gas-phase reaction SiMeCl3 → SiCl3 + Me
functional: r2SCAN-D4//PBE0-D3(BJ)
bond strength as the dissociation enthalpy at T = 298 K: 361.5 kJ mol⁻¹

clean Si-Co-Si trilayer-terminated CoSi2(111), surface Co atom (bonded to 7 Si, and to Al of the adsorbate; 0.6 Å below the adsorbate-free surface's top heavy atom; one of 3 alike) beside reacted AlEt3 (split into C2H5Al (on Co and Si) and 2 × C2H5 (on Si)), coverage 0.91 per nm²
functional: r2SCAN ΔSCF on r2SCAN+rVV10 geometries
remark: its lab check passed, but had no case like this; its calibration, in a metal, may not carry over; other products may be lower
Co 2p3/2 core-electron binding energy (CEBE) from E_F on a scale anchored to one measured line: 778.22 eV

non-crystalline Al2O3 with 7.2 surface OH groups per square nanometer, reaction [C2H3O2]* + Ru(EtCp)2 → EtCp* + [C2H3O2]Ru(EtCp)* (Ru(EtCp)2 = bis(ethylcyclopentadienyl)ruthenium) at a full inhibitor layer of acetic acid (bound by AcOH + OH* → C2H3O2* + H2O; 5.4 per nm²), less one molecule per cell,, 1.11 nm² cell
functional: optB88-vdW//r2SCAN+rVV10
remark: not checked against measurements; from a constrained structure, not a true saddle; one patch of a glass that a learned potential made; the reference layer relaxed to a lower form; the slab has a lower form
saddle-point energy relative to the isolated reactants: 3.09 eV
activation barrier relative to the adsorbed state: 4.25 eV

amorphous SiO2 with a surface F coverage of 4.1 nm⁻², etch step (*O)2SiF2 + FNO(g) → (*O)SiF3 + *ONO (FNO breaking the Si-O back bond), at the Si that starts bonded to F at 1.56, F at 1.58, O at 1.60 and O at 1.61 Å, whose 1.61 Å bond breaks, 1.45 nm² cell
functional: HSE06-D3(BJ)//r2SCAN+rVV10 with a ωB97M-V cluster correction
remark: not checked against measurements; one patch of a glass that a learned potential made; one site of one small amorphous model; the surface is metastable, as it has a lower form
initial-state adsorption energy E_ad (negative for binding): -0.26 eV
energy of reaction (infinitely separated reactants to product): -0.06 eV